Computed values

Crystal & Space group & Method & Remark & Twist of the spin spiral [° per nm] & Period of the spin spiral [Å] & Angle from collinear of the spiral's nearest spins that turn [°] \\
\hline
NaMnP & R-3m & r²SCAN & with a gain too small to trust & 108 & 33 & 23 \\